DFT results

At the r²SCAN+SOC level, LaYAl2 (P4/mmm) shows a density of states within about 0.2 eV of the Fermi level of 0.407 states/eV per atom.